First-principles data

Hf4N5 (space group I4/m)
functional: DFT-r2SCAN
theoretical density: 11.53 g/cm^3
E_compound − E_competing phases: 32 meV atom⁻¹
cohesive energy: 7.34 eV atom⁻¹
DOS at the Fermi level: 0.16 per eV per atom

HfSnO4 (space group Cmmm), temperature: 300
functional: Boltzmann equation in PET-MAD, on a structure that the potential relaxed and DFT didn't
mean lattice thermal conductivity κL at 300 K (BTE, machine learning potential): 31.97 W/m-K
κL along the highest-κL direction (BTE, MLIP, 300 K): 44.67 W/m-K
MLIP-BTE phonon thermal conductivity at 300 K, minimised over all directions: 24.67 W/m-K
lattice thermal conductivity anisotropy ratio κ_max/κ_min at 300 K (BTE, machine-learned potential): 1.81
average isotopically pure lattice thermal conductivity at 300 K (BTE, machine-learning potential): 32.62 W/m-K
mode-averaged relative phonon linewidth ⟨Γ/ω⟩ (MLFF + BTE, 300 K): 1.04 %

ordered Tl2Hf0.5Ti0.5O3 (space group Amm2)
functional: r²SCAN with independent particles and HSE06's gap, at long wavelengths
static birefringence Δn (IPA): 0.055
n(0) (IPA): 2.12

Re4FeOs3 (space group P-6m2)
functional: DFT-r2SCAN
magnetic moment: 0.00 μB per atom

TaW3 (space group Fm-3m)
functional: r²SCAN, from the Fermi surface
mean free-carrier plasma frequency ωpl: 6.94 eV

MgMn4S5 (space group I4/mmm)
functional: DFT-HSE06
computed VBM–CBM gap: 3.02 eV

Cs3TaNb2O6F6 (space group Pc)
functional: DFT-r2SCAN
theoretical density: 5.31 g/cm^3
E_compound − E_competing phases: 11 meV atom⁻¹
cohesive energy: 5.67 eV atom⁻¹

Lu3HfN4 (space group Cmmm)
functional: DFT-r2SCAN
bulk modulus: 212 GPa